Simulation summary

With DFT-LDA, we obtain for neutral antisite Sn on the Te sublattice (Sn$_{Te}$) (3-fold site) in S1 Sn1 Te1 (R3m) (24 atoms per supercell, pure elements as reference) (remark: doubtful: it includes the strain energy of another functional's geometry) an E$_{f}$ of -0.11 eV.
Calculations on a neutral O interstitial defect (O$_{i}$) in Ga2 In1 Y5 (I4/mcm) (32 atoms per supercell, pure elements as reference) with r²SCAN+D3(BJ)-ATM yield an E$_{f}$ of -6.63 eV.
Calculations on a neutral S vacancy (V$_{S}$) (next to 4 Hg) in Hg3 S2 Se4 Zn3 (P3m1) (48 atoms per supercell, pure elements as reference) with WC (remark: doubtful: it includes the strain energy of another functional's geometry) yield an E$_{f}$ of 3.13 eV.
With PET-OMat-S (machine-learned potential), we obtain for a neutral Mg vacancy (site 4 of 4) in Mg7In4Sn (P-3m1) (48-atom cell, from the pure elements) an E$_{f}$ of 0.69 eV.
With SevenNet-l3i5 (machine-learned potential), we obtain for a neutral S interstitial in CeCuOS (P4/nmm) (32-atom cell, from the pure elements) an E$_{f}$ of 0.99 eV.
With DFT (PBEsol), we obtain for neutral antisite Ni on the Pd sublattice (Ni$_{Pd}$) (next to 2 Cu, 2 Ni and 8 Pd) in Cu1 Ni1 Pd6 (P4/mmm) (32 atoms per supercell, pure elements as reference) an E$_{f}$ of 0.19 eV.
Calculations on a neutral Nb vacancy (V$_{Nb}$) (site 4 of 7) in ordered Ta$_{0.0625}$Nb$_{0.9375}$ (Cmmm) (32-atom supercell, Nb-rich conditions) with r²SCAN+SOC (remark: doubtful: it includes the strain energy of another functional's geometry) yield an E$_{f}$ of 3.01 eV.
Calculations on a neutral O vacancy (4-fold site) in Li2SiO3 (Cmc21) (36-atom cell, from the pure elements) with MACE-MPA-0 (machine-learned potential) yield an E$_{f}$ of 5.92 eV.
With DFT (PBEsol), we obtain for neutral antisite Ga on the Te sublattice (Ga$_{Te}$) (site 2 of 3) in ordered Ga$_{2}$Se$_{1.5}$Te$_{1.5}$ (Cm) (30 atoms per supercell, pure elements as reference) an E$_{f}$ of 1.58 eV.
Calculations on a neutral Ba vacancy in Ba2AuIn3Al4 (P-4m2) (30-atom cell, from the pure elements) with r2SCAN meta-GGA yield an E$_{f}$ of 3.46 eV.
With r²SCAN+D3(BJ), we obtain for a neutral P vacancy (V$_{P}$) (next to 1 P) in ordered In$_{0.5}$Ga$_{0.5}$P (R-3m) (32 atoms per supercell, pure elements as reference) an E$_{f}$ of 1.46 eV.
With PET-OMAD-S (machine-learned potential), we obtain for a neutral As-on-Ga antisite (site 1 of 3) in InGaAsSb (Pmm2) (24-atom cell, from the pure elements) an E$_{f}$ of 1.37 eV.
Calculations on a neutral Li interstitial defect (Li$_{i}$) in As1 Au2 P1 Sr2 (P-6m2) (24 atoms per supercell, pure elements as reference) with vdW-DF3-opt2 yield an E$_{f}$ of 1.26 eV.
Calculations on neutral antisite As on the In sublattice (As$_{In}$) (site 2 of 3) in Al5 As7 In3 P1 (Pm) (32 atoms per supercell, pure elements as reference) with HSE06 hybrid DFT (remark: doubtful: it includes the strain energy of another functional's geometry) yield an E$_{f}$ of 2.08 eV.
With DFT (PBEsol), we obtain for a neutral Pd vacancy in KPdH (Cmcm) (36-atom cell, from the pure elements) an E$_{f}$ of 0.35 eV.
Calculations on a neutral O interstitial defect (O$_{i}$) in Al4 Rh3 Ru1 (Pmmm) (32 atoms per supercell, pure elements as reference) with r²SCAN+D3(BJ) yield an E$_{f}$ of 0.87 eV.